[PBE0] SiP2O7 in Pa-3: theoretical minimum direct band gap = 8.75 eV
[PBE0] Th2Se5 in Pbcn, on the r2SCAN structure: theoretical minimum direct band gap = 1.96 eV